First-principles data

Within r²SCAN, TaNb3Ru5Co (Cm) is found to have an electronic DOS in a window of about ±0.4 eV centered on the Fermi energy of 0.590 states/eV per atom and a mixing energy relative to Nb4Ru5Co and Ta4Ru5Co in the C2/m structure of -2.683 meV per atom.
Within HSE12s, tetragonal Hf3Zn2Pb (P4/mmm) is found to have an electronic DOS in a window of about ±0.4 eV centered on the Fermi energy of 0.587 states/eV per atom.
Within r²SCAN+SOC, Cd at the Ag position (Cd_Ag) (site 1 of 3) in tetragonal Ag6Cu (I4/mmm) (on 1 of 30 sublattice sites) is found to have an electronic DOS in a window of about ±0.4 eV centered on the Fermi energy of 0.264 states/eV per atom.
Within r²SCAN+rVV10, tetragonal Pt3NiAl4 (P4/mmm) is found to have an electronic DOS in a window of about ±0.4 eV centered on the Fermi energy of 0.368 states/eV per atom.
Within r²SCAN+SOC, a neutral C vacancy (site 1 of 4) in Ta7VC8 (P-1) (32-atom cell) is found to have an electronic DOS in a window of about ±0.4 eV centered on the Fermi energy of 0.353 states/eV per atom.
Within r²SCAN, cubic ScAgZnAl (F-43m) is found to have an electronic DOS in a window of about ±0.4 eV centered on the Fermi energy of 0.297 states/eV per atom.
Within BEEF-vdW, Ge at the Zn position (Ge_Zn) in monoclinic La3Pd4Zn4 (C2/m) (on 1 of 12 sublattice sites) is found to have an electronic DOS in a window of about ±0.4 eV centered on the Fermi energy of 0.562 states/eV per atom.
Within rev-vdW-DF2, rhombohedral Mg3ZrCu4 (R-3m) is found to have an electronic DOS in a window of about ±0.4 eV centered on the Fermi energy of 0.439 states/eV per atom.
orthorhombic Pd14BiPbAs4 (Cmmm) was studied in HSE06, where its electronic DOS in a window of about ±0.4 eV centered on the Fermi energy equals 0.340 states/eV per atom.
Within WC, Bi at the W position (Bi_W) in orthorhombic WCrO4 (Cmmm) (on 1 of 4 sublattice sites) (remark: not the ground state) is found to have an electronic DOS in a window of about ±0.4 eV centered on the Fermi energy of 0.215 states/eV per atom, a degree of spin polarisation around EF of 61.87 %, a total magnetic moment per cell of 12.96 μ_B and a highest spin moment of any atom of 2.800 μ_B.
Within HISS, the neutral C interstitial (C_i) in orthorhombic zirconium monogermanide (Cmcm) (24-atom simulation cell) is found to have an electronic DOS in a window of about ±0.4 eV centered on the Fermi energy of 0.301 states/eV per atom.
Within WC, Si at the C position (Si_C) (site 2 of 2) in rhombohedral TiMoC2 (R3m) (x_Si = 12.5%) is found to have an electronic DOS in a window of about ±0.4 eV centered on the Fermi energy of 0.191 states/eV per atom.